When a C atom (in a molecule with no bond to the surface; bonded to 3 H and C; one of 12 alike) of intact adsorbed Hf(OtBu)4 on hydroxylated α-Al2O3(0001) (15.3 bridging OH/nm²) (coverage 0.73 × 10¹⁴ cm⁻²) is calculated with PBEsol ΔSCF on r²SCAN+rVV10 geometries (remark: not checked against measurements), the core-level C 1s binding-energy shift (relative to C bonded to 3 H and C in gaseous Hf(OtBu)4) is -0.85 eV. We ran r²SCAN ΔSCF on r²SCAN+rVV10 geometries on a C atom (bonded to 3 H and O) of intact adsorbed MeOH on amorphous Si3N4 surface bearing 4.3 F nm⁻² and 4.3 NH nm⁻² (coverage 0.86 × 10¹⁴ cm⁻²) (remark: not checked against measurements; one small patch, and a learned potential made the glass; the surface is metastable, as it has a lower form) and found that its C 1s binding energy shift relative to C bonded to 3 H and O in gas-phase methanol is -0.32 eV, its initial-state part of the C 1s shift (relative to C bonded to 3 H and O in gaseous MeOH) is 1.09 eV and its final-state (screening) part of the C 1s shift (relative to C bonded to 3 H and O in gaseous MeOH) is -1.41 eV.